Computed values

Si(110) with a full layer of H, one on each top Si atom, etch step (*Si)(*SiH)2SiCl + Cl(g) → (*SiH)2SiCl2 + *Si• (Cl• breaking the Si-Si back bond), 1.25 nm² cell
functional: r²SCAN+rVV10
length of the new Si-Cl bond in the product: 2.07 Å

rutile TiO2 with 1 Ti replaced by Be and 1 oxygen vacancy in a supercell of 12 formula units, lowest arrangement found, stress-free, space group P1, the ideal rutile cell's axes a ≤ b
functional: PBEsol on r²SCAN+rVV10 geometries
remark: not checked against measurements
mean Born effective charge of O along a: -2.82 e
mean Born effective charge of O along b: -2.77 e
mean Born effective charge of O along c: -3.40 e

HfO2(-111) (monoclinic, hydroxylated, terminal OH 2.3/nm², bridging OH 2.3/nm²), band of the O-H stretch of hydrogen-bonded OH bonded to two Hf (2 modes per cell) at the reacting site before the step OH* + EtSH → SEt* + H2O, 1.3 nm² cell
functional: rev-vdW-DF2
remark: such values missed their lab check in r2SCAN+rVV10
harmonic wavenumber (intensity-weighted mean): 2947 cm-1

Rh-site S at the coincidence interface of RhAl(110) on O-terminated α-quartz SiO2(0001), one solute atom per 1.25 nm², matched at 10:6 surface cells, rotated by 0°, SiO2 strained by 0.9% and -1.1%
functional: GGA-PBEsol
remark: not checked against measurements; an idealized interface, with no sites tried inside the SiO2; the partner has distorted
segregation energy from a substitutional site in bulk RhAl (negative if bound) (most stable site): -5.55 eV